Formula & Symmetry & System & Theory & Remark & Result \\
\hline
beta-Si3N4 & P63/m & Mn on Si's site, charge -1, spin 2, about Cs symmetry, nucleus: Si with 4 N at 1.70 to 1.74 Å, 2.99 Å from the atom with the most spin & PBEsol on HSE06 geometries & the isotropic part lacks core polarization & Fermi-contact hyperfine coupling a for silicon-29 -6.32 MHz; axial component b of the ²⁹Si hyperfine tensor (A∥ = a + 2b) -0.77 MHz \\
H$_{3}$PO$_{4}$ attack on a SiF$_{3}$-OSiH$_{3}$ cluster representing SiO$_{2}$ with Si–O bond rupture in aqueous medium & - & 3 additional explicit water molecules, 1 M etchant, associative mechanism & B3LYP-D4/C-PCM & this method missed its lab check & increase in Gibbs energy at 25 °C across the pair of points setting the barrier in ωB97M-V 52.4 kJ/mol \\
amorphous phase of In-Ga-Zn-O with 10:1:1 cation stoichiometry & - & In atom (bonded to 6 O; 2.51 Å from the defect) at interstitial H (charge +1; as a hydroxyl; nearest metals Zn at 2.2 Å, In at 2.5 Å, In at 2.6 Å, In at 2.7 Å and In at 2.9 Å) & HSE06 on r2SCAN geometries & such values missed their lab check, which had only other elements; a learned potential made the glass & ¹¹⁵In quadrupolar coupling constant C_Q 73 MHz \\
aqueous cleavage of the Si-O bond of Si(OSi(OH)3)(OH)2-OSi(OH)3 (a cluster model of SiO2) by water & - & 3 additional explicit water molecules, pure water, associative mechanism & ωB97M-V/SMD//B3LYP-D4 & this method missed its lab check & relative Gibbs energy of the pre-reactive complex (25 °C, separated reactants as zero) -4.3 kJ/mol; relative Gibbs energy of intermediate 1 (adduct, 25 °C, separated reactants = 0) 77.0 kJ/mol; G(INT2, adduct) − G(separated reactants) at 25 °C 67.6 kJ/mol; ΔG of the product complex vs. separated reactants (25 °C) 15.2 kJ/mol \\
single P-for-W substitution in the uppermost atomic plane of W(100) & - & - & r2SCAN+rVV10 on rescaled rev-vdW-DF2 geometries & the same calculation in rev-vdW-DF2 missed its lab check on pure metals; metastable, as the impurity lies lower away from the site & substitutional incorporation energy (P source: gaseous PH$_{3}$ minus 3/2 H$_{2}$, W sink: crystalline W) -2.22 eV; solute segregation energy (zero at the corresponding site 4.6 Å deep, negative where this site is more stable) -4.04 eV \\
clean TiN(100) surface & - & reaction [C5H7O2]* + Mo(C6H6)2 → [C5H7O2]Mo(C6H6)* + C6H6 at a full inhibitor layer of acetylacetone (enol) (bound by Hacac → C5H7O2* + ½ H2; 3.4 per nm²), less one molecule per cell,, surface cell area 1.78 nm², p = 10 Pa & transition-state theory on r2SCAN+rVV10 & not checked against measurements; a structure isn't fully relaxed; from a constrained structure, not a true saddle; its electronic state is in doubt; the top may be a constrained point on the way into the layer; with estimated vibrations & log10 of the net rate per site in s⁻¹ at 150 °C, ignoring competing reactions -14.1; log10 of the net rate per site in s⁻¹ at 250 °C, ignoring competing reactions -11.4; log10 of the net rate per site in s⁻¹ at 350 °C, ignoring competing reactions -9.5 \\
α-cristobalite SiO2(101) with 4.9 Si-CH3 per nm² & - & recoil ejection of O from the surface, O atom 2.45 Å below the topmost atom, with 2 O-Si bonds to the surface, recoil along the outward surface normal, 1.63 nm² cell, 0 K & r2SCAN molecular dynamics & not checked against measurements & estimated outward translational energy of the desorbed O atom after a recoil of 11.92 eV 0.11 eV; estimated outward translational energy of the desorbed O atom after a recoil of 13.62 eV 2.50 eV \\
a free-standing (110) film of 8 cation layers cut from monoclinic (P21/c) HfO2 & - & 2×1 cell, bare & r2SCAN+rVV10 & not checked against measurements; the k-mesh can miss a band edge & electron affinity measured from the bulk E$_{C}$ to the mean of the two surface vacuum levels 1.64 eV \\
rutile GeO$_{2}$ & P4$_{2}$/mnm & nearest-neighbor As$_{Ge}$–Vac$_{Ge}$ pair, minimum-energy configuration at every charge state & HSE06 & not checked against measurements & defect relaxation volume in charge state -2 at E$_{F}$ = E$_{VBM}$ 5.0 Å³; relaxation volume ΔV$_{rel}$ of the -2 charge state, Fermi energy at the conduction band edge -11.9 Å³ \\
Si0.5Ge0.5(100)-(2×1), with one H on each dimer atom & - & S atom (in F4S, which has no bond to the surface; bonded to 4 F) of reacted SF6 (split into F4S (with no bond to the surface) and 2 × F (on Si)), coverage 0.82 per nm² & r2SCAN+rVV10 & one random arrangement of the alloy; other products may be lower & shortest S–F bond 1.56 Å; longest S-F bond distance 1.69 Å; z − z(top heavy atom of the adsorbate-free surface) 3.1 Å \\
InGaZnO$_{4}$ in a low-density amorphous state at 4.75 g/cm³ & - & Zn atom (bonded to 4 O; 3.95 Å from the defect) at an O vacancy (charge 0; the missing O was bonded to 2 In and 1 Ga; nearest metals Ga at 1.6 Å, In at 1.8 Å, In at 2.4 Å, Ga at 3.4 Å and In at 3.6 Å) & HSE06 on r2SCAN geometries & such values missed their lab check; a learned potential made the glass & C_Q(⁶⁷Zn) -20.1 MHz \\
(211) TB in β-Sn & - & - & PBEsol & the same calculation in r2SCAN missed its lab check; a lower structure may exist; may depend on the cell's size; sensitive to the k-points & grain boundary energy 0.124 J/m² \\
single Ru adatom on Cu(100) with Zn in a quarter of its top layer & - & - & transition-state theory on RPBE with r2SCAN+rVV10's prefactor & not checked against measurements; the added element's arrangement is assumed & hopping rate per path in the easiest direction at 25 °C 0.0088 s⁻¹; hopping rate per path in the easiest direction at 100 °C 7.7 s⁻¹; hopping rate per path in the easiest direction at 250 °C 17000 s⁻¹; hopping rate per path in the easiest direction at 400 °C 1.3e+06 s⁻¹ \\
single F-for-Al substitution 4.2 Å under the mixed Al–Ru termination of RuAl(110) & - & - & RPBE on rescaled rev-vdW-DF2 geometries & the same calculation in rev-vdW-DF2 missed its lab check on pure metals & formation energy of substitutional F on the Al site relative to HF(g) − 1/2 H$_{2}$(g) and Al(s) 6.01 eV \\
aqueous-phase [Hg(C$_{3}$H$_{4}$N$_{2}$)(H$_{2}$O)$_{5}$]2+ & - & distorted octahedral, singlet, ligand bound by 1 ring N, protonated at ring N; ligand, in any protonation state: pyrazole & B3LYP-D4/C-PCM with no outer waters & - & r(O–H) for the most positive H 0.973 Å; vibrational ZPE 503.2 kJ/mol; co-ordination number of the mercury centre 6 \\
Pca2₁ Hf$_{0.5}$Zr$_{0.5}$O$_{2}$ with 6.25% Ga on cation sites, compensated by vacancies on 1.56% of O sites & - & (001)-oriented film, ε = +1% (biaxial), one Hf$_{15}$Zr$_{15}$Ga$_{2}$O$_{63}$ special quasirandom structure, monodomain, x1 along the long cell axis, x3 along P referenced to fluorite & r²SCAN & not checked against measurements & elastic tensor component C$_{11}$ 260 GPa; elastic tensor component C$_{22}$ 371 GPa; elastic tensor component C$_{33}$ 377 GPa; elastic tensor component C$_{23}$ 122 GPa; elastic tensor component C$_{13}$ 79 GPa; elastic tensor component C$_{12}$ 90 GPa \\